First-principles data

rhombohedral Na$_3$AsSe$_3$ (R3c) by DFT (PBEsol) → theoretical band gap 1.7 eV